PBEsol on r²SCAN+rVV10 geometries predicts that a free-standing (011) slab of polar orthorhombic (Pca21) ZrO2 with 8 cation layers (spontaneous polarization along c, positive termination gains 1 Cl⁻ and negative termination gains 1 H⁺, both per 38 Å²) (remark: not checked against measurements; sensitive to the arrangement of H) has a difference in vacuum energy level, positively poled face minus negatively poled face of 2.45 eV. r²SCAN on r²SCAN+rVV10 geometries predicts that a free-standing (111) film of 5 cation layers cut from polar orthorhombic (Pca21) HfO2 (polar axis c, with 2 × (O replaced by 2 F) on each face per 45 Å² cell) (remark: not checked against measurements; it may have no barrier to the lower form; only metastable) has a difference in vacuum energy level, positively poled face minus negatively poled face of -1.66 eV. HSE06 on r²SCAN+rVV10 geometries gives a free-standing (001) film of 6 cation layers cut from polar orthorhombic (Pca21) Hf0.5Zr0.5O2 (polar axis c, Hf and Zr in alternate planes, 1×2 cell, with 2 × (OH⁻ added on the positive face and H⁺ added on the negative face) per 53 Å² cell) (remark: not checked against measurements; sensitive to the arrangement of H) a difference in vacuum energy level, positively poled face minus negatively poled face of 1.06 eV.